DFT results

| Formula | Symmetry | System | Method | Result |
|---|---|---|---|---|
| Nb₃O₂N | P4/mmm | - | SOGGA | density of states within about 0.4 eV of the Fermi level 0.244 states/eV per atom; energy of mixing from NbO and NbN in the Pm-3m structure -101.8 meV/atom |
| BaSrGe2 | Pmc21 | K substituting for Ba, 1 in 8 | r2SCAN | density of states within about 0.4 eV of the Fermi level 0.326 states/eV per atom |